Calculated properties

We ran DFT (PBEsol) on a neutral vacant Ti site (VTi) (site 1 of 2) in Ti4GeC2P (P-6m2) (32-atom cell, μi = μi(pure element)) and found that its formation enthalpy is 5.9 eV.

When a neutral vacant Ta site (VTa) (site 3 of 3) in Ta3Nb2TiC6 (P1) (24-atom cell, μi = μi(pure element)) is calculated with r2SCAN meta-GGA, the formation enthalpy is 5.4 eV.

When a neutral vacant C site (VC) (site 5 of 5) in Si7C5 (Pm) (supercell of 24 atoms, under carbon-rich conditions) is calculated with DFT (PBEsol), the formation enthalpy is 1.1 eV.

We ran r2SCAN meta-GGA on a neutral vacant B site (VB) (site 4 of 4) in GaB2P3 (Cm) (24-atom cell, μi = μi(pure element)) (remark: doubtful: the cell, or its vacuum, may be too small for this result) and found that its formation enthalpy is 2.4 eV.

When a neutral Pd vacancy (site 3 of 3) in Sc6Pd5In (C2/m) (24-atom cell, from the pure elements) is calculated with PET-OMAD-S (machine-learned potential), the formation enthalpy is 2.2 eV.

We ran MACE-MPA-0 (machine-learned potential) on a neutral B interstitial in BaRh2B2 (I4/mmm) (25-atom cell, from the pure elements) and found that its formation enthalpy is 0.6 eV.

We ran DFT-LDA on a neutral Ti interstitial in Ti5Ge2Sb (I4/mcm) (32-atom cell, from the pure elements) (remark: doubtful: it includes the strain energy of another functional's geometry) and found that its formation enthalpy is 2.2 eV.

When a neutral Si antisite on the C site (SiC) in Ti4GaSiC2 (P-6m2) (32-atom cell, μi = μi(pure element)) is calculated with r2SCAN meta-GGA, the formation enthalpy is 4.1 eV.

We ran r2SCAN+D3(BJ)+SOC on a neutral vacant Se site (VSe) (4-fold site) in YSnSe2O (P4/nmm) (30-atom cell, μi = μi(pure element)) (remark: doubtful: it includes the strain energy of another functional's geometry) and found that its formation enthalpy is 1.5 eV.

We ran r2SCAN meta-GGA on a neutral vacant O site (Va_O) in Ta2VO6 (P-31m) (27-atom cell, μi = μi(pure element)) and found that its formation enthalpy is 6.5 eV.

We ran HSE06 hybrid DFT on a neutral Cs vacancy in CsLiI2 (Immm) (32-atom cell, from the pure elements) (remark: doubtful: it includes the strain energy of another functional's geometry) and found that its formation enthalpy is 4.4 eV.

We ran PET-OMAD-S (machine-learned potential) on a neutral Cu-on-Ni antisite in Ni2Cu13 (P-1) (30-atom cell, Cu-rich) and found that its formation enthalpy is 0.0 eV.

We ran DFT-LDA on neutral O at an interstitial site (O_i) in CaY2In9 (P4/mmm) (24-atom cell, μi = μi(pure element)) (remark: doubtful: it includes the strain energy of another functional's geometry) and found that its formation enthalpy is -3.0 eV.

When a neutral vacant vanadium site (Va_V) in V6WSi (Pm-3) (32-atom cell, μi = μi(pure element)) is calculated with HSE06 hybrid DFT (remark: doubtful: it includes the strain energy of another functional's geometry), the formation enthalpy is 3.4 eV.

When a neutral P interstitial (P_i) in In4Ga3P2As5 (R3m) (42-atom cell, μi = μi(pure element)) is calculated with SCAN+rVV10 (remark: doubtful: it includes the strain energy of another functional's geometry), the formation enthalpy is 1.9 eV.

When a neutral Cd antisite on the Mg site (CdMg) in ordered Mg0.5Cd0.5O (Pmmn) (32-atom cell, μi = μi(pure element)) is calculated with optB86b-vdW (remark: doubtful: it includes the strain energy of another functional's geometry), the formation enthalpy is 3.9 eV.